Simulation summary

Compound, Space group, Case, Method, Remark, Result
FeNiP, P-62m, -, TPSS, -, V/N 10.7 Å³ per atom
SnGe₆Se₃Te₄, R3m, (0001)-plane biaxial strain: +0.75%, rev-vdW-DF2, -, V/N 26.3 Å³ per atom
RaMnTeO₆, P312, pressure: 6 GPa, DD-r2SCANH, -, net magnetic moment μ 0.33 μ_B/atom
Tl₂CuCl₂Br₂, I4/mmm, (110)-plane biaxial strain: +1%, r²SCAN, -, mean density of states in a window of roughly ±0.2 eV centred on EF 0.491 states/eV per atom; E(ε) − E(0) 0.778 meV atom⁻¹; mean in-plane normal stress in the tension-positive convention 0.528 GPa
vanadium digermanide, P6₂22, +3.6% biaxial (11-20) strain at constant perpendicular cell length, MACE-MPA-0 (machine-learned potential), -, E(ε) − E(0) 41.01 meV atom⁻¹; mean in-plane normal stress in the tension-positive convention 10.94 GPa
Y₃FeIn₅, P-62m, -, SOGGA, not the ground state, E_f -0.41 eV atom⁻¹
americium phosphide, Fm-3m, -, r²SCAN, doubtful; without LO-TO splitting, top zone-centre optical mode 203 cm-1
MnNiSe₂O₈, P-3m1, -, PBEsol+U, not the ground state, electron effective mass m* 0.39 m_0
SrBi₄O₆Br₂, I4/mmm, -, rVV10, -, mean density of states in a window of roughly ±0.4 eV centred on EF 0.202 states/eV per atom
SrAsH, R3m, (0001)-plane biaxial strain: +0.75%, HSE, -, electron effective mass m* 0.37 m_0
PtBiSn₆, R-3, -, vdW-DF3-opt2, -, mean density of states in a window of roughly ±0.2 eV centred on EF 0.491 states/eV per atom
MgCu2Ga, I-4m2, -, GGA-PBEsol, -, V/N 13.9 Å³ per atom